Computed values

Compound & Case & Functional & Remark & Harmonic wavenumber ν̃ of the 2nd highest guest mode (rigid membrane) [cm-1] & 3rd highest harmonic vibrational frequency of the guest (sheet fixed) [cm-1] \\
\hline
isolated Br atom on unsupported graphene with a DV defect & at its landing spot on the sheet & r2SCAN+rVV10 & within the noise & 83 & 69 \\